First-principles data

freestanding (110)-oriented tetragonal HfO2 (P42/nmc) thin film with a thickness of 6 cation layers, top and bottom surfaces each with 2 O swapped for as many NH per 26 Å², Miller indices of the 3.6 × 3.6 × 5.2 Å cell; r2SCAN+rVV10 (remark: not checked against measurements); E(parent bulk) − E(monoclinic P21/c bulk): 127.8 meV per cation
a free-standing (100) film of 6 cation layers cut from polar orthorhombic (Pca21) ZrO2, polar axis c, in-plane lattice relaxed, with areas as cut, bare; r2SCAN+rVV10 (remark: not checked against measurements); E(parent bulk) − E(monoclinic P21/c bulk): 34.8 meV per cation
unsupported 6-cation-layer (010) slab cleaved from ferroelectric o-Hf0.5Zr0.5O2 (Pca21), polar c axis, alternating Hf and Zr planes, 1×2 supercell, clean surfaces; PBEsol on r2SCAN+rVV10 geometries (remark: not checked against measurements); E(parent bulk) − E(monoclinic P21/c bulk): 55.2 meV per cation